[a collision-limit estimate on ωB97M-V//PBE0-D3(BJ)] gas-phase reaction In(OAc)3 → In(OAc)2 + OAc (remark: not checked against measurements): log10 of the upper-bound first-order rate constant (s⁻¹) in the high-pressure limit at 200 °C = -25.5, log10 of the upper-bound first-order rate constant (s⁻¹) in the high-pressure limit at 300 °C = -17.6, log10 of the upper-bound first-order rate constant (s⁻¹) in the high-pressure limit at 400 °C = -12.0